Computed values

AlNaSe2 (#12), neutral Se antisite on the Na site, 48-atom cell by HISS -> computed widest gap near the Fermi level 1.689 eV, computed gap between filled and empty levels 1.583 eV, net spin moment of the cell 1 μB, largest spin moment on one atom 0.449 μB
Ge7S2SeTe4 (#8), substitutional Bi impurity at the Te site (site 4 of 4), 1 in 12 by HSE06 -> computed gap between filled and empty levels 0.000 eV